Relaxed structures from a DFT study of Cu at the Σ3 (111)[1-10] symmetric tilt grain boundary in bcc W

They can include metastable forms and reference structures, such as a clean host or a free molecule. Learned potentials proposed many of the starting structures, and made any amorphous part.

A bicrystal and its third vector (CuW120), relaxed in r2SCAN:
121
Lattice="8.9633 0 0.0001 4.4816 7.7624 0 0.0002 0 28.3458" pbc="T T T"
W 2.24 3.879 0
W 6.723 3.879 0
W 4.482 7.76 0
W 8.964 7.759 0
W 4.482 2.585 1.244
W 8.963 2.585 1.245
W 6.723 6.466 1.245
W 11.204 6.466 1.245
W 2.241 1.291 2.007
W 6.723 1.291 2.007
W 4.482 5.173 2.007
W 8.963 5.172 2.007
W 2.242 3.878 2.904
W 6.722 3.878 2.904
W 4.482 7.76 2.902
W 8.963 7.76 2.904
W 4.482 2.585 3.863
W 8.964 2.585 3.866
W 6.723 6.466 3.866
W 11.204 6.466 3.866
W 2.239 1.29 4.749
W 6.725 1.29 4.749
W 4.482 5.175 4.749
W 8.964 5.173 4.752
W 2.24 3.879 5.662
W 6.723 3.879 5.662
W 4.482 7.76 5.664
W 8.963 7.759 5.662
W 4.482 2.585 6.583
W 8.963 2.587 6.597
W 6.724 6.466 6.597
W 11.203 6.466 6.597
W 2.235 1.288 7.502
W 6.728 1.288 7.502
W 4.482 5.179 7.502
W 8.963 5.173 7.508
W 6.728 3.883 8.425
W 11.198 3.883 8.425
W 4.482 7.76 8.432
W 8.963 7.753 8.425
W 4.482 2.585 9.28
W 8.963 2.581 9.353
W 6.719 6.469 9.353
W 11.208 6.469 9.353
W 2.225 1.283 10.234
W 6.738 1.283 10.234
W 4.481 5.191 10.234
W 8.963 5.173 10.249
W 6.734 3.886 11.177
W 11.192 3.886 11.178
W 8.963 7.746 11.178
W 4.481 7.76 11.23
W 4.481 2.585 11.863
W 8.963 2.587 12.12
W 6.723 6.466 12.12
W 11.202 6.466 12.12
W 2.257 1.301 12.903
W 6.705 1.301 12.903
W 4.481 5.153 12.903
W 8.963 5.173 12.91
Cu 4.481 2.586 14.173
W 6.776 3.91 14.173
W 11.15 3.91 14.173
W 8.963 7.698 14.173
W 4.481 7.76 14.173
W 2.257 1.301 15.442
W 6.705 1.302 15.442
W 4.481 5.153 15.442
W 8.963 5.173 15.435
W 8.962 2.587 16.225
W 6.723 6.466 16.225
W 11.202 6.466 16.225
W 4.481 2.585 16.483
W 4.481 7.76 17.116
W 6.734 3.886 17.168
W 11.191 3.886 17.168
W 8.963 7.746 17.168
W 2.225 1.283 18.111
W 6.737 1.283 18.112
W 4.481 5.191 18.112
W 8.963 5.173 18.097
W 8.963 2.581 18.992
W 6.718 6.469 18.992
W 11.207 6.469 18.993
W 4.481 2.585 19.066
W 6.728 3.883 19.921
W 11.198 3.883 19.921
W 4.481 7.76 19.913
W 8.963 7.753 19.921
W 2.235 1.289 20.843
W 6.727 1.288 20.843
W 4.481 5.179 20.844
W 8.963 5.173 20.838
W 8.963 2.587 21.749
W 6.723 6.466 21.749
W 11.202 6.466 21.749
W 4.481 2.585 21.763
W 2.24 3.879 22.683
W 6.723 3.879 22.683
W 4.481 7.76 22.681
W 8.963 7.759 22.683
W 2.238 1.29 23.596
W 6.724 1.29 23.596
W 4.481 5.175 23.596
W 8.963 5.173 23.593
W 4.481 2.585 24.483
W 8.963 2.586 24.479
W 6.723 6.466 24.479
W 11.203 6.466 24.479
W 2.241 3.878 25.442
W 6.722 3.879 25.441
W 4.481 7.76 25.443
W 8.963 7.76 25.441
W 2.241 1.291 26.339
W 6.722 1.291 26.339
W 4.482 5.173 26.339
W 8.963 5.172 26.339
W 4.482 2.585 27.102
W 8.963 2.585 27.101
W 6.723 6.466 27.101
W 11.203 6.466 27.101

A bicrystal and its third vector (CuW60), relaxed in r2SCAN:
61
Lattice="4.4816 0 -0.0005 0 7.7624 0 -0.0029 -0.0001 28.49" pbc="T T T"
W 0 0 0
W 2.241 3.883 0.001
W 4.478 2.587 1.245
W 2.237 6.467 1.247
W 2.237 1.292 2.008
W 4.478 5.173 2.01
W 2.237 3.879 2.907
W 4.478 7.762 2.904
W 4.478 2.586 3.865
W 2.237 6.467 3.868
W 2.237 1.29 4.751
W 4.478 5.175 4.753
W 2.237 3.88 5.664
W 4.477 7.76 5.666
W 4.477 2.587 6.59
W 2.237 6.466 6.602
W 2.237 1.287 7.507
W 4.477 5.178 7.512
W 2.237 3.886 8.422
W 4.478 7.755 8.429
W 4.478 2.582 9.302
W 2.237 6.471 9.364
W 2.237 1.276 10.241
W 4.478 5.189 10.255
W 2.237 3.89 11.168
W 4.478 7.748 11.215
W 4.478 2.585 11.914
W 2.238 6.465 12.151
W 2.238 1.31 12.953
W 4.479 5.157 12.96
Cu 4.479 2.574 14.245
W 2.239 3.972 14.246
W 4.48 7.683 14.245
W 2.239 1.312 15.537
W -0.001 5.16 15.531
W 2.24 6.468 16.341
W -0.001 2.588 16.577
W 2.24 3.894 17.322
W -0.001 7.752 17.275
W -0.001 5.193 18.237
W 2.24 1.28 18.25
W 2.24 6.475 19.127
W -0.001 2.587 19.189
W 2.24 3.89 20.068
W -0.001 7.759 20.061
W 2.24 1.291 20.984
W -0.001 5.183 20.98
W -0.001 2.591 21.901
W 2.24 6.47 21.89
W -0.001 0.002 22.825
W 2.24 3.884 22.827
W 2.239 1.294 23.74
W -0.001 5.179 23.739
W -0.002 2.59 24.626
W 2.239 6.471 24.623
W -0.002 0.003 25.586
W 2.239 3.883 25.584
W 2.238 1.296 26.482
W -0.002 5.177 26.482
W -0.002 2.59 27.246
W 2.238 6.47 27.245

A bicrystal and its third vector (CuW30), relaxed in r2SCAN:
31
Lattice="4.4816 0 -0.0009 2.2408 3.8812 0 -0.0058 0.0031 28.7046" pbc="T T T"
W -0.001 0 0.001
W 4.476 2.589 1.245
W 2.236 1.295 2.007
W 4.476 0.002 2.903
W 4.477 2.589 3.864
W 2.235 1.295 4.75
W 4.476 0.001 5.661
W 4.476 2.589 6.596
W 2.235 1.295 7.51
W 4.476 0.002 8.421
W 4.476 2.589 9.326
W 2.235 1.296 10.252
W 4.476 0.002 11.191
W 4.476 2.59 11.986
W 2.235 1.297 13.032
W 4.475 0.003 14.352
Cu 4.475 2.591 14.353
W 2.233 1.298 15.674
W 4.473 2.592 16.72
W 4.473 0.005 17.514
W 2.232 1.298 18.454
W 4.473 2.592 19.38
W 4.473 0.005 20.284
W 2.233 1.299 21.196
W 4.473 2.592 22.111
W 4.473 0.005 23.043
W 2.233 1.298 23.957
W 4.473 2.592 24.843
W 4.474 0.004 25.802
W 2.233 1.298 26.7
W 4.474 2.591 27.461
